Simulation summary

crystal, theory, surface energy γ of the lowest-energy face in its most stable termination [J/m^2]
half-Heusler MgCuSb, DFT-r2SCAN, 0.73